a free-standing (010) film of 8 cation layers cut from antipolar orthorhombic (Pbca) Hf0.5Zr0.5O2, indexed on a 10.0 × 5.2 × 5.1 Å cell, Hf and Zr in alternate planes, bare; r2SCAN+rVV10 (remark: not checked against measurements); vertical distance from cation layer 7 to cation layer 8, counted from the face where the vacuum level is higher 2.553 angstrom
inverse spinel SnZn2O4 (No. 91), Er_Zn, Wyckoff position 4c, coordinated by 4 O at an average distance of 1.99 Å; HSE06 + a hydrogenic model with r2SCAN's band mass (remark: the host's gap may be too narrow; this method missed its lab check; 4f levels left out); (+1/0) donor level above the valence band 3.30 eV; (+1/0) donor level below the conduction band 0.03 eV
amorphous In-Ga-Zn-O (In:Ga:Zn = 5:1:6), O atom (bonded to 2 In and 2 Zn; 3.20 Å from the defect) at an O vacancy (charge +2; the missing O was bonded to 3 In and 1 Zn; nearest metals In at 2.4 Å, In at 2.5 Å, Zn at 2.7 Å, In at 2.9 Å and Zn at 3.1 Å); LAK on r2SCAN geometries (remark: such values missed their lab check; a learned potential made the glass); ¹⁷O quadrupole coupling C_Q (eQV_zz/h) -2.27 MHz
SiClF2 adsorbed on Ni-terminated δ-Ni2Si(100) (axes b < a < c); r2SCAN+rVV10//rev-vdW-DF2 (remark: the same calculation in rev-vdW-DF2 missed its lab check); energy of formation from HF(g), SiH4(g), HCl(g) and H2(g) -5.06 eV
dissociative electron attachment to gas-phase V(OH)2 producing V(OH)⁻ and OH; ωB97M-V//ωB97X-D3(BJ) (remark: not checked against measurements); thermochemical threshold E_th(0 K) 4.38 eV
amorphous-phase GeS2, reaction Ge-S + H2O → Ge-OH + H-S of one molecule with one Ge-S bond, for cleavage of one 2.15 Å bond selected for a low transition-state energy, where the attacked Ge has 3 S neighbors and the departing S has 2 Ge neighbors, with an Ge–S–Ge angle of 105°; r2SCAN on r2SCAN+rVV10 geometries (remark: not checked against measurements; a learned potential made the glass); relative energy ΔE of the reactant complex (free gas + empty glass = 0) -1.26 eV
reaction TiCl4(g) + 7/2 [AlI3]2(g) + 13/2 H2(g) → Al3Ti(s) + 4 AlClI2(g) + 13 HI(g); rev-vdW-DF2 (remark: this method missed its lab check, putting depositions too far uphill); electronic contribution to the reaction energy 14.52 eV; free energy of reaction, ΔG_r, at 200 °C and a partial pressure of 1 bar for each gas 9.42 eV; free energy of reaction, ΔG_r, at 300 °C and a partial pressure of 1 bar for each gas 8.48 eV; free energy of reaction, ΔG_r, at 400 °C and a partial pressure of 1 bar for each gas 7.56 eV
the reaction RhCl(CO)* → RhCl* + CO* on Rh(111) precovered with 6.0 CO per nm², 1.01 nm² cell; harmonic transition-state theory on rev-vdW-DF2 (remark: this method missed its lab check on clean surfaces' barriers; only an estimate, as no saddle converged; may be too fast, as any rise to the separated fragments isn't counted); 200 °C forward rate constant, log10(k/s⁻¹) 4.5; 300 °C forward rate constant, log10(k/s⁻¹) 6.0; 400 °C forward rate constant, log10(k/s⁻¹) 7.0
gaseous LuO, name: lutetium monoxide; ωB97M-V without VV10//ωB97X-D3(BJ); permanent electric dipole moment 5.60 D
amorphous In-Ga-Zn-O (In:Ga:Zn = 2:1:2), Zn atom (neighbours O at 1.89, 1.90 and 1.97 Å; nearest metal Ga at 2.89 Å; 2.1 Å from the defect) at an O vacancy (charge +1; the missing O was bonded to 1 In, 1 Ga and 1 Zn; nearest metals Ga at 1.9 Å, Zn at 2.1 Å, Zn at 2.6 Å, In at 3.0 Å and Ga at 3.7 Å); LAK on r2SCAN geometries (remark: not checked against measurements; a learned potential made the glass; the isotropic part lacks core polarization; this form is never the stable one in HSE06); isotropic HFCC of ⁶⁷Zn 94.0 MHz; smallest-magnitude ⁶⁷Zn A-tensor principal component 83.0 MHz; principal value of A(⁶⁷Zn) with the second-largest magnitude 87.0 MHz; principal ⁶⁷Zn hyperfine coupling constant of largest magnitude 113 MHz
hydroxylated m-ZrO2(-111), bridging OH coverage 4.5 nm⁻², MoO2Cl2 adsorbed on a full inhibitor layer of butylphosphonic acid (bound by BuPO3H2 + OH* → PC4H10O3* + H2O; 4.5 per nm²), surface cell area 1.33 nm², p = 10 Pa; transition-state theory on HSE06-D3(BJ)//r2SCAN+rVV10 (remark: not checked against measurements; the reference layer relaxed to a lower form; with estimated vibrations); base-10 logarithm of the equilibrium fractional coverage of the intact adsorbate at 400 °C, without reactions -8.8
diamond cubic Si (Fd-3m), Ge on Si's site next to interstitial C, charge +1, spin 1/2, about Cs symmetry, nucleus: C with 3 Si at 1.77 to 1.85 Å, part of the defect and with the most spin; HSE06 (remark: sensitive to the k-mesh; rough, as it's sensitive to the k-mesh); isotropic HFCC for ¹³C 58.9 MHz; ¹³C anisotropic hyperfine parameter b (A∥ = a + 2b) 50.3 MHz
hcp Ru (P63/mmc), Hf on Ru's site; RPBE (remark: the same calculation in PBEsol missed its lab check); minimum principal component of the elastic dipole tensor (positive = expansive) 11.2 eV; middle principal value of the elastic dipole tensor P_ij (positive = expands the crystal) 11.2 eV; largest principal value of the elastic dipole tensor (positive for lattice expansion) 15.2 eV
free pair of neutral molybdenum and cadmium atoms, zero of energy at infinitely separated atoms, lowest electronic state obtained; scalar-relativistic LDA (remark: not checked against measurements); interaction energy at a separation of 2.4 Å -0.128 eV; interaction energy at a separation of 2.6 Å -0.559 eV; interaction energy at a separation of 2.8 Å -0.665 eV
undercoordinated Si atom (two bonds to O, one to Si, one dangling) near the boundary between SiO2 and the (110) surface of Si0.75Ge0.25 strained to a Si substrate, 1.4 Å into the amorphous SiO2 from interface 1, total charge 0, reaction: Si-H → bare Si + H on a nearby anion; r2SCAN + harmonic transition-state theory (remark: one path at one site in one model; only H's modes are counted; no tunnelling; the same calculation in HSE06 missed its lab check); KIE (k_H/k_D) of the forward reaction at 125 °C 2.1; KIE (k_H/k_D) of the forward reaction at 400 °C 1.7; k_H/k_D for the reverse reaction at 125 °C 4.3; k_H/k_D for the reverse reaction at 400 °C 2.5
amorphous SiO2 with 4.1 OH per 100 Å² of surface, reaction [C4H9O3P]H* + RuO4 → [C4H9O3P]ORuO2(OH)* at a full inhibitor layer of butylphosphonic acid (bound by BuPO3H2 + OH* → PC4H10O3* + H2O; 3.4 per nm²), lateral cell area: 1.45 nm²; optB88-vdW//r2SCAN+rVV10 (remark: not checked against measurements; one patch of a glass that a learned potential made; the slab has a lower form); ΔE_TS (vs. separated reactants) 0.54 eV; barrier height measured from the adsorbed state 1.28 eV; energy change of reaction from isolated reactants to adsorbed products -1.10 eV
orthorhombic Hf0.5Zr0.5O2 MIM capacitor with (111)-oriented TiN electrodes, 5.6 added O atoms per nm² and one Zr replaced by Si, 6-fold O-coordinated site in o-Hf0.5Zr0.5O2, 3.2 Å from the outer electrode plane at interface 2, 6.3×10¹³ cm⁻²; r²SCAN (remark: one site in one model; not checked against measurements); defect formation energy (DFE) at the electrode E_F for Si and Zr(hcp) reservoirs 2.52 eV
gaseous Ge(SMe)4⁻, doublet, anion of: tetrakis(methanethiolato)germane; ωB97X-D3(BJ); min. Ge-S distance (centre to ligand) 2.277 angstrom; longest center-to-ligand Ge–S distance 2.406 angstrom; smallest S–Ge–S bond angle 92 degrees; widest angle at germanium between two Ge–S bonds 158 degrees
homogeneous gas-phase protolytic reaction between SiH2I2 and HI producing SiHI3 and H2; PW6B95-D3(BJ)//ωB97X-D3(BJ) (remark: the same calculation in ωB97M-V missed its lab check on activation energies); enthalpy of the singlet transition state relative to the separated reactants at 298 K 145.8 kJ mol⁻¹
3-monolayer-thick MoSe2 film stacked as AbA CaC AbA, sites labeled bottom to top, uppercase for anions and lowercase for cations; HSE06 on r2SCAN+rVV10 geometries (remark: not checked against measurements); calculated energy band gap 1.63 eV
YNi4Si (Cmmm), (111) top surface, current along [1-10], single crystal with fully diffuse surfaces, with the a axis shorter than b; r2SCAN + a Boltzmann size-effect model (remark: not checked against measurements; its bulk resistivity comes from a calculation that missed its lab check); film resistivity ρ at t = 5 nm, T = 295 K 22.9 micro-ohm cm; film resistivity ρ at t = 10 nm, T = 295 K 18.4 micro-ohm cm; film resistivity ρ at t = 20 nm, T = 295 K 16.0 micro-ohm cm
Al(C2H5)2F adsorbed on the Al-terminated Al3Ta(110) surface; optB88-vdW//rev-vdW-DF2 (remark: the same calculation in rev-vdW-DF2 missed its lab check); adsorption energy, with more negative values meaning stronger binding -1.74 eV; formation energy relative to Al(s), CH4(g), HF(g) and H2(g) -0.48 eV
polar orthorhombic (Pca21) ZrO2 with Sc on 3.12% of the cation sites and Nb on 3.12% of the cation sites, zero stress, single Zr30ScNbO64 SQS, homogeneous polarization switching via the tetragonal phase; r²SCAN (remark: the same calculation in r2SCAN+rVV10 missed its lab check; real films switch at far lower fields); forward intrinsic coercive field (maximum-slope estimate from the switching path) 9.9 MV/cm; intrinsic coercive field from the maximum slope of the switching path, backward 10.0 MV/cm
wurtzite GaN (P63mc), Si on Ga's site next to a vacancy of Ga, charge -1, spin 1/2, about C1 symmetry, nucleus: N with 4 Ga at 1.95 to 1.96 Å, 2.97 Å from the atom with the most spin; HSE06; ¹⁴N A-tensor eigenvalue of smallest magnitude 3.08 MHz; ¹⁴N A-tensor eigenvalue of intermediate magnitude 3.09 MHz; principal ¹⁴N hyperfine coupling constant of largest magnitude 9.19 MHz; core-polarization contribution to the ¹⁴N isotropic hyperfine coupling constant -1.90 MHz
amorphous InGaZnO4 (cooled at 3 K/ps), O atom (bonded to 1 In, 1 Ga and 1 Zn at 1.87 to 2.06 Å), defect-free, quenched sample 3; LAK on r2SCAN geometries (remark: such values missed their lab check; a learned potential made the glass); ¹⁷O quadrupole coupling C_Q (eQV_zz/h) 4.02 MHz
second transition state in the aqueous cleavage of the B-N bond of B(OH)2-NHB(NH2)2 (a cluster model of boron nitride) by OH⁻, 3 further explicit waters, etchant at 1 mol/L, associative path; at this point: H transfer; B3LYP-D4/C-PCM; distance between the central B and the leaving N 1.584 angstrom; imaginary-mode frequency ν_i (magnitude) 1094 cm^-1
TiSi (No. 62), isolated [010] wire in vacuum, 0.45 nm in diameter,, modeled as a periodic Ti2Si2 cell of 4 atoms; PBEsol on rescaled r2SCAN geometries (remark: this method missed its lab check on elements' work functions); Φ 3.84 eV
freestanding HfO2 membrane with (010) faces and 6 cation layers, derived from the polar oIII polymorph (Pca2_1), c as the polar axis, uptake of 1 H2O per surface in a 26 Å² cell; r2SCAN+rVV10 (remark: not checked against measurements; sensitive to the arrangement of H; the k-mesh can miss a band edge); average ionization potential of the two surfaces 6.81 eV; electron affinity χ (two-surface average) 1.96 eV; calculated energy band gap (counting any surface states) 4.85 eV
adsorbed CH3N(CH2)CH2 on Cu(111); optB88-vdW//rev-vdW-DF2 (remark: the same calculation in rev-vdW-DF2 missed its lab check); formation energy E_f with respect to gaseous CH4, NH3 and H2 3.45 eV
gas-phase elimination of an atomic chlorine anion from HfCl2I⁻ to leave HfClI; ωB97M-V//ωB97X-D3(BJ) (remark: not checked against measurements; spin-contaminated); E_diss at 0 K 2.86 eV
amorphous In-Ga-Zn-O (In:Ga:Zn = 2:1:1), O atom (bonded to 4 In; 2.77 Å from the defect) at an O vacancy (charge +2; the missing O was bonded to 1 In and 2 Ga; nearest metals Ga at 2.3 Å, In at 2.5 Å, Ga at 2.6 Å, In at 3.1 Å and In at 3.6 Å); r²SCAN (remark: such values missed their lab check; a learned potential made the glass); ¹⁷O quadrupole coupling C_Q (eQV_zz/h) -1.85 MHz; electric field gradient asymmetry parameter 0.88
N-for-O substitution in amorphous In-Zn oxide with 1 In to every 2 Zn, fourfold oxygen site, Zn–O bonds of 1.88, 1.92, 1.94 and 2.12 Å before substitution, ε_F at the CBM, ½N2 and ½O2 as references; HSE06 (remark: a learned potential made the glass; not checked against measurements, and a related check on crystals missed; one site in one model); E_f (q = +1) 5.18 eV; E_f (q = -1) 4.37 eV